Computed values

crystal, symmetry, case, method, theoretical band gap [eV], expt.
SnGe (tin germanide), P6₃mc, "(101̄0) facet, 3.7 Å slab, dangling bonds saturated with H", HSE06, 1.82, -
A-type lanthanum oxide (101̄1) surface, -, 5.9 Å thick layer, HSE06, 2.72, "bulk La2O3 (P-3m1): band gap = 6.0 eV (indirect, approximate)"